compound; symmetry; functional; RI at 589 nm (close to the ab-plane normal); refractive index at 589 nm in a direction 3° from the a axis; refractive index for 589 nm light polarised parallel to the b-axis
Cs2PbNpS4; P2/m; r2SCAN+rVV10 shifted to the HSE06 gap; 2.36; 2.67; 2.71